crystal, space group, functional, remark, E_f [eV per atom], measured
Bi4TeSe, "P-3m1, #164", optB88-vdW, doubtful: it includes the strain energy of another functional's geometry, -0.13, -
W4MoN5, "Amm2, #38", PBEsol, -, -0.33, -
WMoN2, "Pmm2, #25", PBEsol, -, -0.40, -
GeSi3O8, "Immm, #71", MACE-MPA-0 (machine-learned potential), -, -2.52, -
tetragonal InTe, "I4/mcm, #140", PBE, -, -0.29, formation enthalpy -17.2 kcal/mol (298 K)
La2GaAlO6, "I4/m, #87", SevenNet-l3i5 (machine-learned potential), -, -2.99, -
RuPt4, I4/mmm, PET-MAD-S 1.6 (machine-learned potential), -, 0.00, -
Pd4Te3SeS4, "P1, #1", rSCAN, doubtful: it includes the strain energy of another functional's geometry, -0.30, -